gaseous ZnEt(SiMe3)⁻, doublet, anion of: ethyl(trimethylsilyl)zinc by ωB97X-D3(BJ) (remark: the ion is at best metastable) -> Hirshfeld charge of the zinc atom -0.06 e, ethyl group Hirshfeld charge q(Et) -0.44 e, Hirshfeld charge on the trimethylsilyl ligand -0.50 e, Hirshfeld spin population ρ_spin(Zn) 0.64, Hirshfeld spin population of the C2H5 ligand 0.11, Hirshfeld spin population on the trimethylsilyl ligand 0.25
gaseous Zn(NEtMe)2⁻, doublet, anion of: bis(ethylmethylamido)zinc by ωB97X-D3(BJ) (remark: the ion is at best metastable) -> Hirshfeld charge of the zinc atom 0.11 e, least positive Hirshfeld charge on one ethylmethylamido ligand -0.56 e, most positive Hirshfeld charge on one ethylmethylamido ligand -0.54 e, Hirshfeld spin population ρ_spin(Zn) 0.71, lowest Hirshfeld spin population on one ethylmethylamido ligand 0.12, highest Hirshfeld spin population on one ethylmethylamido ligand 0.17